1. SnHg4Se4Te in R3m: HSE06 calculated band gap 0.0 eV
2. CuC2N2Se2 in P-1: PBEsol+DMFT largest lasting moment of a d shell in the paramagnet 0.051 μB, largest instantaneous moment of a d shell 0.402 μB, mass enhancement of the quasiparticles 1.012
3. Ga2Hg2Sr in I4/mmm: HSE06 bulk modulus 46 GPa
4. Ni3PtO6 in R3, +3% biaxial strain in the (0001) plane: LDA+U magnetic moment 0.0 μB per atom